With HSEsol, we obtain for the (110) surface of Cu₃InO₂ (space group Cmce, no. 64) (6.9 Å film) an electron affinity of 4.02 eV.

With PBEsol, we obtain for a neutral C monovacancy (next to 1 Mo and 3 Ti) in C₄Mo₂SiTi (space group P3m1, no. 156) (32-atom cell, from the pure elements) (remark: doubtful: the cell, or its vacuum, may be too small for this result) a formation energy of 0.89 eV.

With r²SCAN, we obtain for La₆NS₂Se₃ (space group C2/m, no. 12) a density of states within about 0.4 eV of the Fermi level of 0.424 states/eV per atom.

With PBEsol, we obtain for FeAgO4 (space group I41/a) a density of states within about 0.4 eV of the Fermi level of 0.489 states/eV per atom.

With LDA, we obtain for a Cl-on-S substitution (site 1 of 2) in Cd₄S₃Se (space group P-4m2, no. 115) (1 in 12) a calculated widest gap near the Fermi level of 0.551 eV and a calculated gap between filled and empty levels of 0.000 eV.

With HISS, we obtain for Ge₂NbSi₄W₂ (space group Fmm2, no. 42) a density of states within about 0.4 eV of the Fermi level of 0.173 states/eV per atom.

With r2SCAN+SOC, we obtain for the (110) surface of Ca2Mg3La (space group P4/mmm) (11.0 Å film) a density of states within about 0.2 eV of the Fermi level of 0.994 states/eV per atom.

With PBEsol, we obtain for the (110) surface of Ca2Ru3O8 (space group C2/m) (9.9 Å film) a density of states within about 0.2 eV of the Fermi level of 0.528 states/eV per atom and a largest spin moment on one atom of 0.000 μB.

With HSE06, we obtain for a neutral interstitial O atom in MgNZr₃ (space group Pmmm, no. 47) (30-atom cell, from the pure elements) (remark: doubtful: it includes the strain energy of another functional's geometry) a formation energy of -4.69 eV.

With PBEsol, we obtain for an Au-on-Pd substitution (next to 5 Al and 7 Pd) in Al₃Pd₅ (space group Pbam, no. 55) (1 in 20) a substitution energy of 0.75 eV.

Calculations on TiZrSeTe3 (space group P1) with r2SCAN+D3(BJ) yield a volume of 27.7 Å³/atom.

Calculations on a N-on-O substitution (site 2 of 2) in AtCs₄O₅ (space group I4, no. 79) (1 in 15) with r2SCAN+D3(BJ)-ATM (remark: doubtful: the cell isn't fully relaxed) yield a substitution energy of 4.44 eV.